Computed values

According to r²SCAN, the Irᵢ defect in alpha-Al₂O₃ (total magnetization (μB): 0 for q = +3, 1 for q = +2, metastable minimum for q = +2) (remark: the same atoms are lower as another defect; the carrier changes its orbital on the way; such barriers missed their lab check, and real ones can be far lower) has an activation barrier for capture of an electron at charge +3, Marcus model of 0.32 eV, a classical thermal barrier for hole capture from the 1D configuration-coordinate model, starting charge state +2 of 0.66 eV and a Marcus barrier for hole capture in charge state +2 of 0.54 eV.
According to optB88-vdW//r2SCAN+rVV10, the reaction MoOCl4 → MoOCl3* + Cl* at a full inhibitor layer of ethanol (bound by EtOH → C2H5O* + ½ H2; 6.7 per nm²) on W (110), bare (in-plane cell area 1.48 nm²) (remark: not checked against measurements; includes a rearrangement of the surface) has an energy of the adsorbed products relative to the separated reactants of -2.04 eV.
At the HSE06 on r2SCAN geometries level, an O atom (bonded to 1 In, 1 Ga and 1 Zn; 3.40 Å from the defect) at interstitial H (charge +1; as a hydroxyl; nearest metals Zn at 2.5 Å, In at 2.6 Å, Zn at 2.6 Å, Ga at 2.7 Å and Zn at 2.9 Å) in low-density a-InGaZnO₄ (ρ = 5.53 g/cm³) (remark: such values missed their lab check; a learned potential made the glass; the structure isn't a minimum in HSE06; includes a lasting rearrangement of the glass) shows a ¹⁷O quadrupolar coupling constant C_Q of 5.72 MHz.
According to r2SCAN+rVV10, rutile TiO2 with 7 Ge for Ti in 8 formula units (one quasi-random cell, stress-free, space group Immm) (remark: not checked against measurements) has an average Ge–ligand bond length of 1.891 Å, a shortest Ge–ligand distance of 1.873 Å, a Ge-site ECoN of 6, a maximum displacement d_max of Ge from its ideal site of 0.02 Å, an average Ti–ligand bond length of 1.935 Å and a shortest Ti–ligand distance of 1.934 Å.